Simulation summary

1. LaMgPd(10-10) slab (P-62m), film 6.6 angstroms in thickness: r2SCAN meta-GGA nearest-neighbor distance averaged over all atoms 2.837 Å, film thickness t from the outermost nuclear positions 5.284 Å, shortest interatomic distance 2.689 Å
2. As2O6Sr(10-11) slab (P63/mcm), film 3.9 angstroms in thickness: MACE-MPA-0 (machine-learned potential) surface energy 0.59 J/m²
3. BaCoGa6 (P4/mmm): DFT (PBEsol) density of states within about 0.4 eV of the Fermi energy 0.497 states/eV per atom, isotropic shear modulus μ (Hill approximation) 39.25 GPa, Young's modulus (Voigt–Reuss–Hill average) 100.2 GPa, c11 129.5 GPa, c12 41.68 GPa, c13 51.09 GPa
4. HfGa2-type Al2Ti, bismuth atom occupying a titanium lattice site (BiTi), site fraction 1/8: r2SCAN meta-GGA length of lattice vector a 3.993 Å, lattice constant c 24.71 Å, mean distance between the dopant and its 12 nearest neighbours 2.939 Å, relative change in mean atomic volume 4.498 %
5. alpha-cerium dicarbide(110) slab, film 13.1 angstroms in thickness: r2SCAN+D4 electron work function 2.52 eV [experiment: CeC2 (I4/mmm): work function 2.49 eV]
6. UMoB4 (Cmmm), Hf substituting for U, 1 in 4: DFT (PBEsol) length of lattice vector a 7.271 Å, unit-cell edge length b 9.277 Å, lattice constant c 3.576 Å, mean distance between the dopant and its 18 nearest neighbours 2.772 Å, relative change in mean atomic volume -1.417 %
7. germanium (Ge), molybdenum substitutional (MoGe), site fraction 1/54: HSE06 hybrid DFT M_tot per cell 2 μ_B, maximum local spin moment 1.517 μ_B
8. PdTe2Zr6 (P31m), neutral zirconium vacancy (VZr) (11-fold site), 27-atom host supercell: r2SCAN meta-GGA density of states within about 0.4 eV of the Fermi energy 0.706 states/eV per atom
9. Ti3GeN (Cmcm), neutral C interstitial, 30-atom cell, from the pure elements: MACE-MPA-0 (machine-learned potential) E_f 1.26 eV
10. Pt2Ag5, (100) film, about 9 Å thick ({310} on the underlying cubic axes), with Au for the outermost Ag: DFT (PBEsol) nearest-neighbor distance averaged over all atoms 2.723 Å, separation of the outermost nuclei along the surface normal 7.852 Å, nearest-neighbour distance from a substitution site to the rest of the slab 2.692 Å
11. Y2RuF2 (I4/mmm): BEEF-vdW density of states within about 0.2 eV of the Fermi energy 0.215 states/eV per atom
12. H2LiN, nickel atom occupying a lithium lattice site (NiLi) in a sheet, x_Ni = 25%: DFT (PBEsol) ionisation energy 4.04 eV